Calculated properties

Crystal  Case  Method  Remark  ¹⁷O QCC (C_Q) [MHz]  Quadrupolar asymmetry
amorphous In-Ga-Zn oxide (In:Ga:Zn = 3:2:1)  O atom (bonded to 1 In and 2 Ga; 3.73 Å from the defect) at an O vacancy holding one H (charge -1; as H on metal; the missing O was bonded to 1 In, 1 Ga and 1 Zn; nearest metals In at 1.9 Å, Ga at 2.0 Å, Zn at 2.4 Å, In at 2.5 Å and Ga at 3.0 Å)  r²SCAN  such values missed their lab check; a learned potential made the glass; it may ionize in a larger cell; metals trap two of the electrons, and in HSE06 such forms are almost never as stable as charge +1; includes a lasting rearrangement of the glass  5.18  0.18